Computed values

[r2SCAN] CaO₅Ru (P2₁/c): total magnetic moment per atom = 0.00 μB per atom
[r2SCAN] GeV₈W (P2/m): total magnetic moment per atom = 0.00 μB per atom